Computed values

## Ti (titanium) [P6_3/mmc], sheared along [1-100] on (0001), cell otherwise free to relax
DFT-r2SCAN results
remark: in r2SCAN the structure is unstable, or nearly so, even before it's strained
relative volume change at 19.2% shear strain: -0.4 %
relative volume change at 20.1% shear strain: -0.4 %
relative volume change at 21% shear strain: 0.5 %

## GaN [P63mc], wurtzite structure, under a constant hydrostatic pressure of 4 GPa, in tension along [0001], other stresses relaxed, stress and strain counted from the hydrostatic state
DFT-r2SCAN results
relative change in volume ΔV/V0 under 15% tensile strain: 11.6 %
relative change in volume ΔV/V0 under 16.2% tensile strain: 13.0 %
relative change in volume ΔV/V0 under 17.5% tensile strain: 14.4 %